First-principles data

Crystal & System & Theory & Remark & Result \\
\hline
RuO$_4$* on CsCl-structured RuSi(110), Ru/Si-terminated, precovered with 12.3 O nm⁻² & supercell area of 0.97 nm² & RPBE//rev-vdW-DF2 & the same calculation in rev-vdW-DF2 missed its lab check on clean surfaces; the surface itself rearranges; the layer rearranges into a higher form than its reference, and a lower one may exist; an adsorbed state may be short-lived; the layer has a lower arrangement that the search missed; the search may have missed a lower arrangement of the layer; may include a further rebuilding of the surface & adsorption energy (negative if bound) -2.01 eV; change in adsorption energy from the clean surface (positive if weaker) 1.14 eV \\
SiMe3(NMe2) adsorbed on Si(111), with one OH on each top Si atom & molecularly adsorbed at 0.87 per nm² & r2SCAN+rVV10 & not checked against measurements; an idealized termination & adsorption energy (negative if bound) -0.75 eV \\
CoH(PF$_3$)$_4$* on Co/Si-terminated CoSi(100) precovered with 5.1 CH$_3$/nm² & supercell area of 1.56 nm² & r2SCAN+rVV10//rev-vdW-DF2 & the same calculation in rev-vdW-DF2 missed its lab check on clean surfaces; it may split as it lands; the slab's lower magnetic state isn't used & adsorption energy (negative if bound) -0.53 eV; change in adsorption energy from the clean surface (positive if weaker) 0.31 eV \\
AsH$_3$ adsorbed on amorphous Al$_2$O$_3$ (F: 7.2 nm⁻²) & molecularly adsorbed at 0.90 per nm² & ωB97M-V//r2SCAN+rVV10 & not checked against measurements; one small patch, and a learned potential made the glass; the surface is metastable, as it has a lower form & adsorption energy (negative if bound) -0.70 eV \\
(benzene)(1,3-cyclohexadiene)ruthenium adsorbed on bare Mo(110) & coverage 0.89 per nm², intact & vdW-DF2 & the same calculation in r2SCAN+rVV10 missed its lab check; partly dissociated, with a bond stretched by over 18% & adsorption energy (negative if bound) -2.30 eV \\
C$_2$H$_6$ at Al-terminated ZrAl$_3$(110) (D0₂₃ phase) & - & RPBE//rev-vdW-DF2 & the same calculation in rev-vdW-DF2 missed its lab check & adsorption energy (negative if bound) 0.08 eV; formation energy (against CH4(g) and H2(g)) 0.90 eV \\
AlI$_3$* on Al/Ir-terminated IrAl(110) precovered with 2.9 PF$_3$/nm² & supercell area of 1.02 nm² & optB88-vdW//rev-vdW-DF2 & the same calculation in rev-vdW-DF2 missed its lab check on clean surfaces; an adsorbed state may be short-lived & adsorption energy (negative if bound) -2.71 eV \\
Ir(acac)(CO)2 adsorbed on Ir(111) precovered with 15.5 Zn per nm² & 1.61 nm² cell, acac: acetylacetonate & rev-vdW-DF2 & this method missed its lab check on clean surfaces & adsorption energy (negative if bound) -0.87 eV \\